Crystal; Space group; System; Method; Remark; Result
amorphous InGaZnO4; -; "O atom (bonded to 1 In, 1 Ga and 1 Zn; 2.33 Å from the defect) at interstitial H (charge +1; as a hydroxyl; nearest metals Ga at 2.4 Å, Zn at 2.4 Å, Zn at 2.5 Å, Zn at 2.8 Å and Ga at 2.9 Å)"; r²SCAN; "such values missed their lab check; a learned potential made the glass"; "nuclear quadrupole coupling constant C_Q of ¹⁷O 4.96 MHz; quadrupolar asymmetry parameter ηQ 0.50"
the reaction SiHCH3* → SiCH3* + H* on Si-terminated PtSi(011) (axes b < a < c); -; -; rev-vdW-DF2; this method missed its lab check; activation energy from the adsorbed reactant 0.39 eV
diamond-cubic Ge; Fd-3m; Zr on Ge's site, neutral, Zr relaxed off the site, 1e20 defects/cm³; HSE06 (partly with r²SCAN force constants) + T-matrix and Boltzmann transport; "the same calculation in r2SCAN missed its lab check; from a small supercell, whose images affect the defect strongly"; "κL (300 K, defect mass perturbation only) 64.8 W m⁻¹ K⁻¹; phonon thermal conductivity at 300 K with defect-induced force-constant changes but no mass difference 31.3 W m⁻¹ K⁻¹"
gas-phase dissociative electron attachment e⁻ + NbEtF4 → NbF4⁻ + C2H5; -; -; ωB97M-V//ωB97X-D3(BJ); not checked against measurements; 0 K thermochemical limit for the reaction 0.50 eV